DFT results

Formula; Symmetry; System; lab value; Theory; Result
MgSiO3; P-1; Al(Mg), substitution level 1/6; undoped MgSiO3 (enstatite, Pbca): band gap = 8.8 eV (300 K, normal-incidence specular reflectance); PBE; "calculated widest gap near the Fermi level 4.008 eV; calculated gap between filled and empty levels 0.000 eV"
MnFe2Co; P4mm; (110) surface, 6.0 Å thick layer; -; MEAM (force field); surface energy 2.0 J/m2
In4GaAlN6; Cm; -; -; PBEsol; energy of formation -0.4 eV/atom
stage-1 LiC6; -; (10-10) surface, 3.7 Å thick layer; -; PBEsol; density of states within about 0.2 eV of the Fermi level 0.185 states/eV per atom